DFT results

When V2CoS2Se2 in Cm, no. 8 (+0.5% isotropic strain within the (001) plane) is calculated with WC, the electronic DOS in a window of about ±0.2 eV centered on the Fermi energy is 0.668 states/eV per atom. When ordered ZnS0.75Se0.25 in P3m1, no. 156 (+2% biaxial (0001) strain at constant perpendicular cell length) is calculated with PBE, the electron effective mass m* is 0.14 m_0.